PET-OMat-S+D3(BJ) (machine-learned potential) run on YBi2O4Cl (space group P4/mmm), +1.5% biaxial strain in the (110) plane finished: E_strained − E_unstrained = 3.618 meV atom⁻¹, direction-averaged in-plane stress σ_ip (positive for tension) = 2.290 GPa
PET-OMat-S+D3(BJ) (machine-learned potential) run on ordered W0.5Mo0.5Se2 (space group P-6m2), +1.5% biaxial strain in the (0001) plane finished: E_strained − E_unstrained = 5.875 meV atom⁻¹, direction-averaged in-plane stress σ_ip (positive for tension) = 3.115 GPa
PET-MAD-S 1.6 (machine-learned potential) run on NiSnSe (space group P213), -3% biaxial strain in the (111) plane finished: E_strained − E_unstrained = 20.06 meV atom⁻¹, direction-averaged in-plane stress σ_ip (positive for tension) = -6.054 GPa
PBEsol+D3(BJ) run on ordered In0.5Ga0.5As0.5Sb0.5 (space group Pmm2), -1.5% biaxial strain in the (010) plane finished: E_strained − E_unstrained = 4.746 meV atom⁻¹, direction-averaged in-plane stress σ_ip (positive for tension) = -1.710 GPa
PET-OMat-S (machine-learned potential) run on NbMoCN (space group R3m), -1% biaxial strain in the (0001) plane finished: E_strained − E_unstrained = 3.253 meV atom⁻¹, direction-averaged in-plane stress σ_ip (positive for tension) = -4.738 GPa
PET-OMat-S (machine-learned potential) run on cubic perovskite CsHgF3 (space group Pm-3m), +1.2% biaxial strain in the (001) plane finished: E_strained − E_unstrained = 1.495 meV atom⁻¹, direction-averaged in-plane stress σ_ip (positive for tension) = 0.954 GPa
SevenNet-l3i5+D3(BJ) (machine-learned potential) run on Ta3VN4O4 (space group Cm), +3% uniaxial strain along [010], other dimensions held finished: E_strained − E_unstrained = 11.32 meV atom⁻¹, uniaxial stress (tension positive) = 8.917 GPa
PBEsol run on 2H-Si, +3.6% biaxial strain in the (0001) plane, other dimensions held finished: E_strained − E_unstrained = 35.59 meV atom⁻¹, direction-averaged in-plane stress σ_ip (positive for tension) = 7.377 GPa
PBE+D3(BJ) run on ordered Hf0.5Ti0.5Cl4 (space group P2), +3% uniaxial strain along [001], other dimensions held finished: E_strained − E_unstrained = 1.165 meV atom⁻¹, uniaxial stress (tension positive) = 0.433 GPa
PET-OMAD-S (machine-learned potential) run on BaCd4La (space group F-43m), +0.75% uniaxial strain along [001] finished: E_strained − E_unstrained = 0.226 meV atom⁻¹, uniaxial stress (tension positive) = 0.363 GPa
SevenNet-l3i5 (machine-learned potential) run on ordered CoNiSi0.5Ge1.5 (space group Pm), +1.6% biaxial strain in the (001) plane, other dimensions held finished: E_strained − E_unstrained = 7.197 meV atom⁻¹, direction-averaged in-plane stress σ_ip (positive for tension) = 5.304 GPa
rigid-ion Morse (force field) run on Ba2SnTiO6 (space group P4/mmm), +1% biaxial strain in the (110) plane finished: E_strained − E_unstrained = 2.688 meV atom⁻¹, direction-averaged in-plane stress σ_ip (positive for tension) = 3.154 GPa